First-principles data

TiN(111) with a full monolayer of O at the next-layer N lattice sites and 1/3 ML H bonded to O, reaction H2 → H* + H*, 0.93 nm² supercell by optB88-vdW//r²SCAN+rVV10 (remark: r2SCAN+rVV10 missed its lab check on barriers) → energy barrier with respect to the adsorbed state 2.81 eV, E_TS relative to the separated reactants 2.70 eV
amorphous In-Ga-Zn-O (In:Ga:Zn = 2:3:1), O atom (bonded to 2 Ga; 3.45 Å from the defect) at an O vacancy holding one H (charge -1; as H on metal; the missing O was bonded to 1 In, 2 Ga and 1 Zn; nearest metals Zn at 1.5 Å, Ga at 1.8 Å, Ga at 2.1 Å, Zn at 2.6 Å and In at 3.6 Å) by HSE06 on r²SCAN geometries (remark: such values missed their lab check; a learned potential made the glass; metals trap two of the electrons, and in HSE06 such forms are almost never as stable as charge +1) → electric quadrupole coupling constant C_Q of the O-17 nucleus -5.33 MHz
amorphous indium-gallium oxide (3:1 In:Ga), Ga atom (bonded to 4 O; 3.35 Å from the defect) at an O vacancy holding one H (charge +1; as H on metal; the missing O was bonded to 2 In and 2 Ga; nearest metals Ga at 2.0 Å, In at 2.1 Å, Ga at 2.3 Å, In at 2.7 Å and Ga at 3.3 Å) by DFT-r2SCAN (remark: such values missed their lab check; a learned potential made the glass; the sign means little, as η is near 1) → ⁷¹Ga quadrupolar coupling constant C_Q -11.8 MHz, quadrupolar asymmetry parameter η_Q 0.96
gaseous SnMeBr, name: bromo(methyl)tin by binary-encounter-Bethe (BEB) theory on Hartree-Fock orbitals with an ωB97M-V threshold (remark: not checked against measurements) → total electron-impact ionization cross section Q_ion(10 eV) 0.344 Å², total electron-impact ionization cross section Q_ion(12 eV) 1.21 Å², total electron-impact ionization cross section Q_ion(15 eV) 3.04 Å², total electron-impact ionization cross section Q_ion(20 eV) 6.00 Å², total electron-impact ionization cross section Q_ion(30 eV) 9.39 Å², total electron-impact ionization cross section Q_ion(50 eV) 11.5 Å²
H2O2 adsorbed on hydroxylated rutile SnO2(110), with 4.7 terminal OH and 4.7 bridging OH per nm², coverage 0.78 per nm², intact by r²SCAN+rVV10 → surface deformation energy 0.12 eV, deformation energy of the adsorbate 0.03 eV, ΔE_int of the deformed adsorbate and slab -0.81 eV, non-local van der Waals contribution to the adsorption energy -0.15 eV, change in zero-point vibrational energy on adsorption 0.07 eV, highest harmonic ν̃ of the adsorbate 3664 cm⁻¹
amorphous HfO2 film with TiN(001) top and bottom electrodes and 5.2 × 10¹⁴ cm⁻² of extra oxygen, O atom (bonded to 1 Ti at 1.87 Å and 2 Hf at 2.18 to 2.20 Å; 2.8 Å from the defect's centre; 2.1 Å into the amorphous HfO2 from the electrode's outer plane) at Cl on N's site (in the electrode's outer plane) in a stack by LAK ΔSCF on r²SCAN geometries (remark: atoms' shifts narrowly missed their lab check; one small model of the interface; the stack has a lower, rebuilt form; includes a wider rearrangement of the stack; atoms move off their sites) → O 1s core-level shift relative to the same atom in the defect-free structure 0.54 eV
conversion of MoO2Cl2(g) + 2 SiCl4(g) + 7 H2(g) into MoSi2(s) + 10 HCl(g) + 2 H2O(g) by optB88-vdW//rev-vdW-DF2 (remark: this method missed its lab check, putting depositions too far uphill) → reaction energy without zero-point or thermal corrections 5.98 eV, reaction free energy at 200 °C with each gas at 1 bar 4.66 eV, reaction free energy at 300 °C with each gas at 1 bar 4.31 eV, reaction free energy at 400 °C with each gas at 1 bar 3.96 eV
SiMe3(NMe2) adsorbed on fluorinated bixbyite Y2O3(111), with 3.1 bridging F per nm², adsorbed as the whole molecule, 0.52 per square nanometre by rev-vdW-DF2//r²SCAN+rVV10 (remark: not checked against measurements) → adsorption energy, defined as E(adsorbate/surface) − E(surface) − E(free adsorbate) -1.01 eV